Simulation summary

- O vacancy with added 2 F near the interface of SiO2 on the polar faces of 4H-SiC, 0.7 Å from interface 2 on the amorphous SiO$_2$ side, C-face (000$\bar{1}$) 4H-SiC/SiO$_2$ interface: TASK (remark: one site in one model; a metastable level in HSE06; its depth differs with its charge; the same calculation in HSE06 missed its lab check) transition level above valence band of 4H-SiC (0/-1) 2.16 eV, transition level above valence band of 4H-SiC (-1/-2) 2.12 eV